- amorphous GaZnO_x (Ga/Zn = 1/5), O atom (neighbours Zn at 1.98 Å (which has 5 O), Zn at 2.00 Å (4 O), Zn at 2.01 Å (4 O), Zn at 2.01 Å (4 O); 2.49 Å from the defect) at interstitial H (charge 0; as H on metal; nearest metals Zn at 1.8 Å, Zn at 1.8 Å, Zn at 2.7 Å, Zn at 2.9 Å and Zn at 2.9 Å): HSE06 on r2SCAN geometries (remark: a learned potential made the glass; this form is never the stable one in HSE06) s-channel spin population in the atom's projector augmented-wave sphere 0.004 electrons, atomic p spin population (PAW sphere) 0.119 electrons